Formula & Symmetry & System & Method & Remark & Result \\
\hline
Au1 Nd1 Sn1 & P6$_{3}$/mmc, no. 194 & (21$\bar{3}$0) slab, top layer half a plane of Nd, then AuSn & DFT (r2SCAN) & - & outward displacement of the outermost Nd atoms relative to the slab centre -0.33 Å \\
beta-NH$_{4}$LiSO$_{4}$ & Pna2$_{1}$, no. 33 & (110) slab, top layer O, then 2 H & DFT (r2SCAN) & - & outward displacement of the outermost O atoms relative to the slab centre -0.27 Å \\
koutekite (Cu$_{5}$As$_{2}$) & - & (110) slab, top layer Cu, then As & DFT (r2SCAN) & - & outward displacement of the outermost Cu atoms relative to the slab centre -0.26 Å \\
NaMg(SO4)F & C2/c & (100) surface, ending in O over O and NaMgSF & DFT (r2SCAN) & - & outward displacement of the outermost O atoms relative to the slab centre 0.03 Å \\
Mo2GaC MAX phase & P63/mmc & (10-10) surface, ending in Ga (out of Mo2Ga) over 2 Mo (out of Mo2Ga) and 2 C & DFT (r2SCAN) & - & outward displacement of the outermost Ga atoms relative to the slab centre -0.17 Å \\
ordered ScIn$_{0.75}$Al$_{0.25}$ & P4/mmm, no. 123 & (104) slab, top layer Sc$_{4}$In$_{3}$Al, then Sc$_{4}$In$_{3}$Al & DFT (r2SCAN) & - & outward displacement of the outermost Al atoms relative to the slab centre -0.23 Å \\
monoclinic praseodymium aluminum borate & - & (11$\bar{1}$) slab, terminated by O over 2 O & DFT (r2SCAN) & - & outward displacement of the outermost O atoms relative to the slab centre -0.03 Å \\
In1 P3 & R$\bar{3}$m, no. 166 & (01$\bar{1}$2) slab, top layer In, then P & DFT (r2SCAN) & - & outward displacement of the outermost In atoms relative to the slab centre -0.55 Å \\
Al2 Mg1 & I4$_{1}$/amd, no. 141 & (001) slab, top layer MgAl, then 2 Al & DFT (r2SCAN) & - & outward displacement of the outermost Al atoms relative to the slab centre -0.14 Å; outward displacement of the outermost Mg atoms relative to the slab centre 0.19 Å \\
alpha-NaFeO2-type SrHfN$_{2}$ & R$\bar{3}$m, no. 166 & (10$\bar{1}$1) slab, top layer half a plane of Sr, then N & DFT (r2SCAN) & The ionisation energy lies outside the usual range, so it may be wrong & outward displacement of the outermost Sr atoms relative to the slab centre 0.43 Å \\
δ-Pd$_{2}$Al$_{3}$ & - & (10$\bar{1}$0) slab, top layer half a plane of Al, then PdAl & DFT (r2SCAN) & - & outward displacement of the outermost Al atoms relative to the slab centre -0.09 Å \\
Bi3 Sr2 & Pnna, no. 52 & (010) slab, top layer half a plane of SrBi, then Bi & r2SCAN+rVV10 & - & outward displacement of the outermost Sr atoms relative to the slab centre -0.28 Å; outward displacement of the outermost Bi atoms relative to the slab centre -0.08 Å \\
Heusler Co2ZrSn & Fm-3m & (111) surface, ending in half a plane of Zr over Co & DFT (r2SCAN) & - & outward displacement of the outermost Zr atoms relative to the slab centre -0.17 Å \\
HgSn3SbP & P21/m & (100) surface, ending in Hg over Sn and SnSb & r2SCAN+rVV10 & - & outward displacement of the outermost Hg atoms relative to the slab centre -0.11 Å \\
S4 Si1 Sn2 & P2$_{1}$/c, no. 14 & (110) slab, top layer Sn, then S & r2SCAN+rVV10 & - & outward displacement of the outermost Sn atoms relative to the slab centre -0.17 Å \\
Cu3TaTe3Se & R3m & (11-20) surface, ending in Te over half a plane of Cu and CuTaTeSe & r2SCAN+rVV10 & - & outward displacement of the outermost Te atoms relative to the slab centre 0.01 Å \\
Ag1 Mg2 Sc1 & F$\bar{4}$3m, no. 216 & (100) slab, top layer half a plane of ScMg, then MgAg & DFT (r2SCAN) & - & outward displacement of the outermost Sc atoms relative to the slab centre -0.59 Å; outward displacement of the outermost Mg atoms relative to the slab centre -0.51 Å \\
Co1 Ga1 Y1 & Pnma, no. 62 & (001) slab, top layer Y, then Ga & DFT (r2SCAN) & - & outward displacement of the outermost Y atoms relative to the slab centre -0.19 Å \\
Br4 Os1 & Pbca, no. 61 & (010) slab, top layer half a plane of Br, then half a plane of Br and Os & r2SCAN+rVV10 & - & outward displacement of the outermost Br atoms relative to the slab centre 0.02 Å \\
Co2ZnGa & I4/mmm & (101) surface, ending in half a plane of Zn over Co & DFT (r2SCAN) & - & outward displacement of the outermost Zn atoms relative to the slab centre -0.02 Å \\
Ru3 W1 & Pmmn, no. 59 & (001) slab, top layer 2 Ru, then WRu & DFT (r2SCAN) & - & outward displacement of the outermost Ru atoms relative to the slab centre -0.09 Å \\
C5 Nb1 Zr4 & I4/mmm, no. 139 & (110) slab, top layer C5 Nb1 Zr4, then C5 Nb1 Zr4 & DFT (r2SCAN) & - & outward displacement of the outermost Nb atoms relative to the slab centre -0.28 Å; outward displacement of the outermost Zr atoms relative to the slab centre -0.06 Å \\
ordered In$_{0.75}$Ga$_{0.25}$P & P$\bar{4}$3m, no. 215 & (100) slab, top layer half a plane of In, then 2 P & DFT (r2SCAN) & - & outward displacement of the outermost In atoms relative to the slab centre -1.10 Å \\
F6 K2 Ti1 & P$\bar{3}$m1, no. 164 & (0001) slab, top layer K, then 3 F & DFT (r2SCAN) & - & outward displacement of the outermost K atoms relative to the slab centre -0.23 Å \\